First-principles data

tetragonal TaLuO4 (I4_1/a, tetragonal) by HSE06 → total magnetic moment per atom 0.00 Bohr magnetons per atom
orthorhombic Ag2Cs2GeS4 (Fddd, orthorhombic) by r2SCAN+rVV10 → total magnetic moment per atom 0.00 Bohr magnetons per atom